DFT results

HSE06 gives CuGaMg₄ (I422) (+1.5% biaxial strain in the (100) plane) (remark: doubtful) an E_strained − E_unstrained of 0.931 meV per atom.
PBEsol+U gives TmBi2O4Br (P4/mmm) (+0.75% biaxial strain in the (001) plane) (remark: doubtful: the cells may be in different spin or electronic states, so their differences needn't come from the stated change) an E_strained − E_unstrained of -132.3 meV per atom.
LDA gives anatase (O₂Ti) (+1.6% uniaxial strain along [001]) an E_strained − E_unstrained of 0.910 meV per atom and a uniaxial tensile stress (negative in compression) of 1.664 GPa.
r2SCAN predicts that CoH₆Lu (R3̄m) (+1.5% biaxial strain in the (0001) plane) has an E_strained − E_unstrained of 2.158 meV per atom and an average in-plane stress (σxx + σyy)/2 (tensile > 0) of 3.228 GPa.
r2SCAN+D4 predicts that rock-salt OSr (-0.8% uniaxial strain along [111]) has an E_strained − E_unstrained of 0.472 meV per atom and a uniaxial tensile stress (negative in compression) of -1.099 GPa.
EAM (force field) gives A15 W (+2.4% biaxial strain in the (110) plane, other dimensions held) an E_strained − E_unstrained of 24.04 meV per atom and an average in-plane stress (σxx + σyy)/2 (tensile > 0) of 10.62 GPa.
r2SCAN+SOC gives Cu₂LaMg (Fm3̄m) (+3.6% biaxial strain in the (111) plane, other dimensions held) (remark: doubtful) an E_strained − E_unstrained of 16.76 meV per atom.
LDA predicts that Al₂As₅B₂In (R3m) (+3.38% shear strain between [11-20] and [0001]) has an E_strained − E_unstrained of 2.737 meV per atom and a σ_shear of 1.311 GPa.